the reaction Ir(cod)(Cp)* → Ir(cyclo[CCH2CH2CHCHCH2CH2CH])(Cp)* + H* on Ir(111) precovered with 1.2 (Cp) per nm², 1.61 nm² cell, cod: 1,5-cyclooctadiene by r2SCAN+rVV10//rev-vdW-DF2 (remark: the same calculation in rev-vdW-DF2 missed its lab check on clean surfaces' barriers) → barrier height from the adsorbed reactant to the transition state 0.62 eV
the reaction Ru(C6H6)(tmm)* → Ru(CH2C(CH)CH2)(C6H6)* + H* on Ru(0001) precovered with 3.1 tmm per nm², 1.59 nm² cell, tmm: trimethylenemethane by rev-vdW-DF2 (remark: this method missed its lab check on clean surfaces' barriers) → barrier height from the adsorbed reactant to the transition state 2.16 eV, transition-state energy referenced to the vapor-phase reactant 1.62 eV
cleavage of CH4* into CH3* and H* on Mo(321) with 7.2 CH3 per nm² preadsorbed, supercell area of 1.11 nm² by rev-vdW-DF2 (remark: this method missed its lab check on clean surfaces' barriers; the search may have missed a lower arrangement of the layer) → barrier height from the adsorbed reactant to the transition state 0.99 eV, transition-state energy relative to the separately adsorbed products 1.41 eV, transition-state energy referenced to the vapor-phase reactant 0.79 eV, coverage-induced shift of the transition-state energy from its clean-surface value, both relative to the gas phase 0.50 eV
reaction Rh(EtCp)(cod)* → Rh(cyclo[CH2CH2CHCHCH2CHCHCH])(EtCp)* + H* on Rh(211) precovered with 7.3 CO per nm², 1.78 nm² cell, cod: 1,5-cyclooctadiene by rev-vdW-DF2 (remark: this method missed its lab check on clean surfaces' barriers; the saddle has no imaginary mode on a rigid slab) → barrier height from the adsorbed reactant to the transition state 1.04 eV, transition-state energy referenced to the vapor-phase reactant -1.01 eV, coverage-induced shift of the transition-state energy from its clean-surface value, both relative to the gas phase 1.74 eV